Computed values

With r2SCAN, we obtain for cubic CuLiSe in F-43m, cubic a magnetization M of 0.00 μB/atom.
With PBEsol, we obtain for TiTaRe2 in R-3m a magnetization M of 0.00 μB/atom.
Calculations on rhombohedral YGe2Si6O in R-3m, rhombohedral with r2SCAN yield a r2SCAN phonon thermal conductivity in the a direction at 300 K from Boltzmann transport theory of 32.28 W/mK, a lattice thermal conductivity along the b axis at 300 K (BTE, r2SCAN) of 32.28 W/mK, a c-axis phonon thermal conductivity κph at T = 300 K (Boltzmann transport equation, r²SCAN meta-GGA) of 11.02 W/mK, a MFP below which phonons contribute 50% of κ_lat at 300 K (r²SCAN, BTE) of 77.6 nm, a lattice contribution to the thermal conductivity at 300 K (directional average, single isotope per element, r2SCAN + BTE) of 27.82 W/mK and a four-phonon (4ph) share of scattering among the phonons responsible for heat transport at 300 K from the Peierls–Boltzmann equation in r2SCAN of 5.3 %.
With r2SCAN, we obtain for cubic Au3Ac3As4 in I-43d, cubic a G of 25 GPa and a modulus of elasticity in tension of 68 GPa.
With r2SCAN, we obtain for the trigonal NbZr2(10-11) surface in P-3m1, trigonal a vacuum work function of 3.60 eV.
With r2SCAN+rVV10, we obtain for the orthorhombic Rb2BrCl5(110) surface in Pmn2_1, orthorhombic a specific surface energy of 0.23 J/m².
With r2SCAN, we obtain for orthorhombic AlPd3Ca3 in Cmcm, orthorhombic an energy relative to competing phases of 16 meV per atom and a Fermi-level density of states of 0.45 per eV per atom.
Calculations on Rb2CdGeTe4 in I-42m with r2SCAN+rVV10 yield a magnetization M of 0.00 μB/atom.
With Boltzmann equation in r2SCAN, we obtain for zircon-type NbBO4 (temperature: 300) a directionally averaged lattice thermal conductivity κL at 300 K from the r2SCAN phonon BTE of 38.47 W/mK, a smallest principal value of the lattice thermal conductivity tensor at 300 K calculated with the r²SCAN functional of 34.6 W/mK, a ratio of κL in the most conductive direction to that in the least conductive at 300 K (Boltzmann transport, r²SCAN) of 1.34, a r2SCAN BTE mode-averaged phonon linewidth normalized by frequency at 300 K of 0.65 % and a Wigner coherence term as a fraction of the total lattice thermal conductivity at 300 K (r2SCAN, Boltzmann transport) of 1.22 %.
With r2SCAN, we obtain for orthorhombic In3Mg3Pb3Na2KSe12 in Imma, orthorhombic a ΔEf of -0.99 eV/atom.
With HSE06, we obtain for orthorhombic Be5Si2N6 in C222, orthorhombic (temperature: 300) a phonon thermal conductivity in the direction of highest conductivity at 300 K from HSE06 Boltzmann transport calculations of 121.22 W/mK, a Tr(κL)/3 of the isotope-pure crystal at 300 K from the phonon Boltzmann equation with HSE06 of 112.04 W/mK, a Γ_4ph/Γ_total of heat-carrying modes (300 K, BTE, HSE06) of 1.8 %, a thermal-conductivity-weighted median phonon mean free path at 300 K from HSE06 BTE calculations of 136.7 nm, a HSE06 lattice thermal conductivity in the a direction at 300 K from the phonon BTE of 121.22 W/mK and a lattice thermal conductivity along the b axis at 300 K from the Boltzmann transport equation with HSE06 of 101.52 W/mK.
With r2SCAN, we obtain for C15 Laves phase Pd2Ba a mean atomic volume of 21.4 Å³/atom.